- orthorhombic Ca4Pd3Si (Pmm2): DFT (r2SCAN) bare plasma frequency ω_pl 3.32 eV, root-mean-square Fermi velocity 4.71 ×10⁵ m/s, product of resistivity and mean free path 23.3 ×10⁻¹⁶ Ω m², smallest principal plasma frequency 1.51 eV, ħω_p (max) 4.22 eV, ρλ product along the best axis 16.0 ×10⁻¹⁶ Ω m²
- monoclinic La4Rh2Zn5 (P2/m): DFT (r2SCAN) bare plasma frequency ω_pl 3.29 eV, root-mean-square Fermi velocity 3.65 ×10⁵ m/s, product of resistivity and mean free path 17.9 ×10⁻¹⁶ Ω m², smallest principal plasma frequency 2.56 eV, ħω_p (max) 3.90 eV, ρλ product along the best axis 13.4 ×10⁻¹⁶ Ω m²
- tetragonal PdPtTi2Zn4 (P-4m2): DFT (r2SCAN) bare plasma frequency ω_pl 2.69 eV, root-mean-square Fermi velocity 2.86 ×10⁵ m/s, product of resistivity and mean free path 23.2 ×10⁻¹⁶ Ω m², smallest principal plasma frequency 2.55 eV, ħω_p (max) 2.76 eV, ρλ product along the best axis 21.3 ×10⁻¹⁶ Ω m²
- monoclinic BiLa4SnTe2 (P2/m): r²SCAN+rVV10 bare plasma frequency ω_pl 3.02 eV, root-mean-square Fermi velocity 6.28 ×10⁵ m/s, product of resistivity and mean free path 34.0 ×10⁻¹⁶ Ω m², smallest principal plasma frequency 2.99 eV, ħω_p (max) 3.04 eV, ρλ product along the best axis 33.4 ×10⁻¹⁶ Ω m²
- monoclinic Ca4Ge2Sn5 (P2/m): DFT (r2SCAN) bare plasma frequency ω_pl 3.76 eV, root-mean-square Fermi velocity 6.38 ×10⁵ m/s, product of resistivity and mean free path 23.3 ×10⁻¹⁶ Ω m², smallest principal plasma frequency 3.64 eV, ħω_p (max) 3.99 eV, ρλ product along the best axis 21.5 ×10⁻¹⁶ Ω m²
- orthorhombic O12VW4 (Fmmm): r²SCAN+U bare plasma frequency ω_pl 2.35 eV, root-mean-square Fermi velocity 6.14 ×10⁵ m/s, product of resistivity and mean free path 54.8 ×10⁻¹⁶ Ω m², smallest principal plasma frequency 0.39 eV, ħω_p (max) 4.04 eV, ρλ product along the best axis 18.7 ×10⁻¹⁶ Ω m²
- tetragonal Ga4Ni3Rh (I4/mmm): DFT (r2SCAN) bare plasma frequency ω_pl 4.71 eV, root-mean-square Fermi velocity 4.88 ×10⁵ m/s, product of resistivity and mean free path 11.8 ×10⁻¹⁶ Ω m², smallest principal plasma frequency 4.49 eV, ħω_p (max) 4.82 eV, ρλ product along the best axis 11.0 ×10⁻¹⁶ Ω m²
- tetragonal AgAu2Mg3 (P4/mmm): DFT (r2SCAN) bare plasma frequency ω_pl 8.07 eV, root-mean-square Fermi velocity 12.8 ×10⁵ m/s, product of resistivity and mean free path 9.99 ×10⁻¹⁶ Ω m², smallest principal plasma frequency 7.87 eV, ħω_p (max) 8.17 eV, ρλ product along the best axis 9.66 ×10⁻¹⁶ Ω m²